Computed values

formula  system  theory  remark  result
aqueous cleavage of the B-O bond of [B(OH)F2-OSiH3]⁻ (a cluster model of borosilicate glass) by water  3 further explicit waters, in pure water, an alternative to the lowest path found, dissociative path  DLPNO-CCSD(T)/CBS//B3LYP-D4 plus ωB97M-V/SMD solvation  this method missed its lab check; rough, as a constrained structure stands in for a saddle  ΔG‡(25 °C, largest rise from reactants or any earlier minimum) 117.7 kJ/mol
the aqueous oxidation of the Si-Sb bond of SiH2(OH)-SbH2 (a cluster model of antimony-doped silicon) by HO2⁻  3 further explicit waters, etchant at 1 mol/L, multistep oxidation  r2SCAN-D4/SMD//B3LYP-D4  this method missed its lab check  ΔG‡(25 °C, largest rise from reactants or any earlier minimum) 36.7 kJ/mol; log10 of the per-bond transition state theory rate in s⁻¹ at 25 °C in 1 M etchant 6.4
HF-induced splitting of the Si–N bond in a water-solvated silicon nitride cluster (Si(NH2)(OH)2-N(SiH3)2)  3 additional explicit water molecules, 1 M etchant, associative pathway, not the lowest path found  ωB97M-V/C-PCM//B3LYP-D4  this method missed its lab check; ωB97M-V's Si-N barriers are far below those from measured etch rates  ΔG‡(25 °C, largest rise from reactants or any earlier minimum) 77.2 kJ/mol
wet chemical oxidation of the In-P bond in InP (cluster model In(OH)2(H2O)-PH2) by aqueous Cl2  stepwise oxidation mechanism, 3 additional explicit waters, etchant concentration 1 mol/L  ωB97M-V/SMD//B3LYP-D4  this method missed its lab check; rough, as its top isn't a saddle; the metal has fewer neighbors than in many solids, so may react far more easily than its film; the metal may hold too few waters; ωB97M-V's barriers on metals are below measured ones  ΔG‡(25 °C, largest rise from reactants or any earlier minimum) 7.8 kJ/mol; log10 of the per-bond transition state theory rate in s⁻¹ at 25 °C in 1 M etchant 11.4
aqueous acid attack by H3O⁺ on cluster-modeled TiO2 (Ti(OH)2F-OTi(OH)3) with hydrolytic Ti-O bond rupture  hydrolytic pathway, 1 M etchant, 3 added explicit waters  LC-ωPBE-D3(BJ)/SMD//B3LYP-D4  this method missed its lab check; the metal has fewer neighbors than in many solids, so may react far more easily than its film; the metal may hold too few waters; ωB97M-V's barriers on metals are below measured ones; forms with a further bridge, which can be much lower, were left out  ΔG‡(25 °C, largest rise from reactants or any earlier minimum) 35.4 kJ/mol; log10 of the per-bond transition state theory rate in s⁻¹ at 25 °C in 1 M etchant 6.6
aqueous oxidation of the Si-H bond of SiH(SiH3)2-H (a cluster model of silicon) by H2O2 with NH3  3 further explicit waters, etchant at 1 mol/L, its parts already together, an alternative to the lowest path found, one-step oxidation  DLPNO-CCSD(T)/CBS//B3LYP-D4 plus ωB97M-V/SMD solvation  this method missed its lab check  ΔG‡(25 °C, largest rise from reactants or any earlier minimum) 103.3 kJ/mol
aqueous cleavage of the Si-Si bond of SiH-Si at a corner of a ten-atom cage cut from silicon and capped with H, as on a (111) face (a cluster model of silicon) by F⁻  associative attack at 1 molar etchant, with 3 more water molecules included explicitly  PBE0-D3(BJ)/SMD//B3LYP-D4  this method missed its lab check  ΔG‡(25 °C, largest rise from reactants or any earlier minimum) 116.5 kJ/mol; log10 of the per-bond transition state theory rate in s⁻¹ at 25 °C in 1 M etchant -7.6
Si nitride Si-N bond cleavage by F⁻ (Si(NHSiH3)3-NH2 cluster, water as solvent)  associative attack at 1 molar etchant, with 3 more water molecules included explicitly  PBE0-D3(BJ)/SMD//B3LYP-D4  this method missed its lab check; ωB97M-V's Si-N barriers are far below those from measured etch rates  ΔG‡(25 °C, largest rise from reactants or any earlier minimum) 65.2 kJ/mol; log10 of the per-bond transition state theory rate in s⁻¹ at 25 °C in 1 M etchant 1.4
Si–Ge bond cleavage in SiH(GeH3)(SiH3)-GeH3 (a cluster model of SiGe) by HF2⁻ in aqueous solution  3 additional explicit water molecules, 1 M etchant, associative pathway, not the lowest path found  r2SCAN-D4/SMD//B3LYP-D4  this method missed its lab check; ωB97M-V's barriers for Ge and SiGe are far above those from measured etch rates  ΔG‡(25 °C, largest rise from reactants or any earlier minimum) 105.4 kJ/mol
the aqueous cleavage of the Si-Cl bond of SiCl(OH)2-Cl by HF  3 further explicit waters, etchant at 1 mol/L, associative path  ωB97M-V/C-PCM//B3LYP-D4  this method missed its lab check  ΔG‡(25 °C, largest rise from reactants or any earlier minimum) 48.9 kJ/mol; log10 of the per-bond transition state theory rate in s⁻¹ at 25 °C in 1 M etchant 4.2
Si–Si bond cleavage in the silicon cluster model SiH2(SiH3)-SiH3 by HF and acetic acid in aqueous solution  associative route in 1 M pre-associated etchant with 3 extra explicit solvent waters  PBE0-D3(BJ)/SMD//B3LYP-D4  this method missed its lab check  ΔG‡(25 °C, largest rise from reactants or any earlier minimum) 108.6 kJ/mol; lg(k/s⁻¹) per bond from Eyring theory at 25 °C and c(preassociated etchant) = 1 mol/L -6.2
Si–O bond cleavage in the low-k organosilicate cluster model Si(OSiH3)2(CH3)–OSiH3 by F⁻ with NH4⁺ in aqueous solution  extra explicit H2O: 3, etchant: 1 mol/L, preassociated, mechanism: associative, path: alternative to lowest found  ωB97M-V/SMD//B3LYP-D4  this method missed its lab check  ΔG‡(25 °C, largest rise from reactants or any earlier minimum) 80.2 kJ/mol